{"compound": "Cu2O", "space_group": "Pn-3m", "system": "Ta substitutional on Cu", "method": "r2SCAN with HSE06 band edges", "remark": "an unsure finite-size correction", "zero-phonon line energy E_ZPL for capture of an electron by the defect with charge +3 [eV]": 1.25, "E_rel (e⁻ capture at q = +3) [eV]": 0.01, "full width at half maximum of the emission band at 300 K for electron capture at charge +3 [eV]": 0.05}